{"compound": "Cs6ZnSnS6", "space_group": "Cm, No. 8", "system": "-1.2% isotropic strain within the (100) plane", "method": "PBEsol", "strain-induced change in total energy [meV/atom]": 0.966, "average of the two in-plane principal stresses (tension taken as positive) [GPa]": -0.328}
{"compound": "In6GaAlN8", "space_group": "P3m1, No. 156", "system": "uniaxial [0001] strain of -4.5%, laterally clamped", "method": "PBEsol", "remark": "doubtful", "strain-induced change in total energy [meV/atom]": 24.34}
{"compound": "SrAl2ZrO6", "space_group": "Imm2", "system": "+1.6% biaxial strain in the (001) plane", "method": "MACE-MPA-0 (machine-learned potential)", "strain-induced change in total energy [meV/atom]": 5.125, "average of the two in-plane principal stresses (tension taken as positive) [GPa]": 4.686}
{"compound": "TaNbCN", "space_group": "Pmm2, No. 25", "system": "-1% axial strain in the [010] direction", "method": "PET-OMat-S (machine-learned potential)", "strain-induced change in total energy [meV/atom]": 2.489, "uniaxial stress (tension positive) [GPa]": -7.120}
{"compound": "CaB6 (calcium hexaboride)", "space_group": "Pm-3m, No. 221", "system": "-1.5% axial strain in the [001] direction", "method": "r2SCAN+D3(BJ)", "strain-induced change in total energy [meV/atom]": 3.282, "uniaxial stress (tension positive) [GPa]": -6.989}
{"compound": "ordered W0.75Mo0.25Si2", "space_group": "Cmmm, No. 65", "system": "-0.5% isotropic strain within the (100) plane", "method": "PBE", "strain-induced change in total energy [meV/atom]": 1.273, "average of the two in-plane principal stresses (tension taken as positive) [GPa]": -2.862}
{"compound": "GeSnSe4", "system": "sheet, +2.4% biaxial strain in its plane", "method": "LDA", "remark": "doubtful", "strain-induced change in total energy [meV/atom]": 12.02}
{"compound": "β-quartz silica", "system": "+1% axial strain in the [0001] direction", "method": "PBEsol", "strain-induced change in total energy [meV/atom]": 0.411, "uniaxial stress (tension positive) [GPa]": 0.967}
{"compound": "AgBiCrMoO8", "space_group": "I-4", "system": "-2% biaxial strain in the (110) plane", "method": "PBE", "strain-induced change in total energy [meV/atom]": 3.539, "average of the two in-plane principal stresses (tension taken as positive) [GPa]": -2.188}
{"compound": "y-yttrium pyrosilicate", "system": "-1% axial strain in the [100] direction", "method": "PET-OMat-S (machine-learned potential)", "strain-induced change in total energy [meV/atom]": 0.455, "uniaxial stress (tension positive) [GPa]": -1.082}
{"compound": "CoAl4", "space_group": "I4/m", "system": "+0.8% uniaxial strain along [001]", "method": "EAM (force field)", "strain-induced change in total energy [meV/atom]": 0.275, "uniaxial stress (tension positive) [GPa]": 0.715}
{"compound": "4H-SiC", "space_group": "P63mc", "system": "+2.25% biaxial strain in the (0001) plane, other dimensions held", "method": "vdW-DF-C09", "strain-induced change in total energy [meV/atom]": 19.03, "average of the two in-plane principal stresses (tension taken as positive) [GPa]": 12.14}
{"compound": "HfPtS4", "space_group": "P2/m, No. 10", "system": "+1.5% isotropic strain within the (100) plane", "method": "r2SCAN+D3(BJ)", "strain-induced change in total energy [meV/atom]": 4.446, "average of the two in-plane principal stresses (tension taken as positive) [GPa]": 2.279}
{"compound": "Fe3C (iron carbide)", "space_group": "Pnma, No. 62", "system": "+0.75% isotropic strain within the (100) plane", "method": "MACE-MPA-0 (machine-learned potential)", "strain-induced change in total energy [meV/atom]": 1.201, "average of the two in-plane principal stresses (tension taken as positive) [GPa]": 2.724}
{"compound": "TaNb3N4", "space_group": "P-6m2", "system": "+1.5% biaxial strain in the (10-10) plane, other dimensions held", "method": "MACE-MPA-0 (machine-learned potential)", "strain-induced change in total energy [meV/atom]": 12.09, "average of the two in-plane principal stresses (tension taken as positive) [GPa]": 11.57}
{"compound": "GdCo4B4", "space_group": "P42/nmc", "system": "+2.4% uniaxial strain along [110], other dimensions held", "method": "MACE-MPA-0 (machine-learned potential)", "strain-induced change in total energy [meV/atom]": 6.841, "uniaxial stress (tension positive) [GPa]": 9.249}